Computed values

C14H10N4S2 (P21/c) by r2SCAN+SOC -> valence-band spin splitting 0.00 meV, valence-band spin-splitting constant 0.00 eV Å, conduction-band spin splitting Δc 0.00 meV, spin-splitting coefficient α for conduction electrons 0.00 eV Å
Mn2Au (I4/mmm) by r²SCAN -> absorption cross section per particle volume (C_abs/V) for a small sphere immersed in water, 400 to 700 nm 12 μm²/μm³, absorption cross section per particle volume (C_abs/V) for a small sphere immersed in water, 700 to 1350 nm 6.6 μm²/μm³
Sn2PdNiLa (No. 129) by r²SCAN -> hyperbolic window width 0.00 eV, average interband contribution to Im(ε) in the 800–2500 nm range 26
TiV3(PO4)6 (R3) by r2SCAN+U -> average QTAIM charge of Ti 2.53 e, average QTAIM charge of V 2.47 e, average QTAIM charge of P 3.92 e, average QTAIM charge of O -1.39 e
AuY6Se3S2 (No. 12) by r²SCAN -> absorption cross section per particle volume (C_abs/V) for a small sphere immersed in water, 400 to 700 nm 34 μm²/μm³, absorption cross section per particle volume (C_abs/V) for a small sphere immersed in water, 700 to 1350 nm 7.4 μm²/μm³
Zn2Ag3La2 (No. 63) by r²SCAN -> average Bader volume per La atom 24.2 Å³, average Bader volume per Ag atom 25.5 Å³, average Bader volume per Zn atom 18.2 Å³
Ta4FeSi3 (I4/mcm) by r²SCAN -> Js 0.24 T, spin polarisation at the Fermi level -24 %
EuB2O4Cl (No. 2) by r²SCAN -> minimum B–O interatomic distance 1.32 Å, minimum Eu–O interatomic distance 2.31 Å, minimum Eu–Cl interatomic distance 2.84 Å